First-principles data

Calculations on a Na-for-Al substitution (NaAl) (site 2 of 2) in D022 niobium trialuminide [I4/mmm] (with 6.67% sodium) with DFT-r2SCAN yield a density of states N(E) averaged over approximately EF ± 0.4 eV of 0.348 states/eV per atom.